Calculations on La3NiN3 in No. 123 with MACE-MPA-0 (machine-learned potential) yield an energy of formation of -1.19 eV per atom.

Calculations on EuNiCu2 in No. 160 with GGA-PBEsol yield an energy of formation of -0.11 eV per atom.

Calculations on Ni6InGaN in No. 129 with GGA-PBEsol yield an energy of formation of -0.25 eV per atom.

Calculations on Ru3CuPtNi7 in Pmmm with AM05 (remark: doubtful: it includes the strain energy of another functional's geometry) yield an energy of formation of 0.16 eV per atom.

With GGA-PBEsol, we obtain for Zr2FeAu in Pmc21 an energy of formation of -0.36 eV per atom.

With r²SCAN, we obtain for Ga5P2As2Sb in No. 160 an energy of formation of -0.39 eV per atom.

With GGA-PBEsol, we obtain for MgZn3TeSe3 in No. 8 an energy of formation of -0.69 eV per atom.

Calculations on BaNbN2O8 in P-3m1 with r²SCAN yield an energy of formation of -1.12 eV per atom.

With DFT-LDA, we obtain for U2Fe2Ga in No. 127 an energy of formation of -0.23 eV per atom.

Calculations on TaNb3W2Mo6 in Immm with SOGGA (remark: doubtful: it includes the strain energy of another functional's geometry) yield an energy of formation of -0.07 eV per atom.

Calculations on La2Rh in No. 166 with RPA@r2SCAN (remark: doubtful: it includes the strain energy of another functional's geometry) yield an energy of formation of -0.41 eV per atom.

Calculations on KHgH3 in No. 221 with r²SCAN yield an energy of formation of 0.03 eV per atom.